{"compound": "Pt4TeS3", "space_group": "I-42m, tetragonal", "method": "PET-OMAD-S (machine-learned potential)", "remark": "doubtful: the cell and its end members may not have kept one structure", "enthalpy of mixing ΔH_mix from the P42/mmc end members PtS and PtTe [meV per atom]": 84.17}